DFT results

Calculations on CdCeCsSe3 (Cmcm, No. 63) with r2SCAN+rVV10 yield a C44 of 7.2 GPa, a C55 of 21.9 GPa and a C66 of 15.7 GPa.
With DFT (r2SCAN), we obtain for Al2CrZr6 (P-62m, No. 189) a Zr–Cr nearest-neighbor distance of 2.71 angstrom and a Zr–Al nearest-neighbor distance of 2.98 angstrom.
With DFT (r2SCAN), we obtain for AgSbS2 (Pnma, No. 62) a computed direct-gap volume deformation potential a_V of -2.72 eV.
Calculations on ScPd4Ga (C2/m) with DFT (r2SCAN) yield a G-modulus of 40.3 GPa, a modulus of elasticity of 111 GPa, a Poisson ratio (ν) of 0.38, a mass density of 9.65 g/cm³, an incompressibility K of 151 GPa and an elastic anisotropy (universal index) of 2.2.